compound; system; method; remark; shortest O-In bond distance [Å]; longest O–In bond [Å]; oxygen–chlorine bond distance to the adsorbate [Å]
bare (111) slab of bixbyite-phase In2O3; "surface O atom (bonded to 3 In, and to Cl of the adsorbate; 0.1 Å above the adsorbate-free surface's top heavy atom) beside reacted Cl2 (split into Cl (on O) and Cl (on In)), surface coverage 0.56 nm⁻²"; r2SCAN+rVV10; other products may be lower; 2.31; 2.36; 1.70